{"compound": "Al2TaSbO8", "space_group": "Cm", "method": "PBEsol", "volume per atom [A^3/atom]": 12}